First-principles data

Within hybrid DFT (HSE06), Mg4Se3Te (Cm) is found to have a calculated lowest direct band-gap energy E$_{dir}$ of 2.922 eV.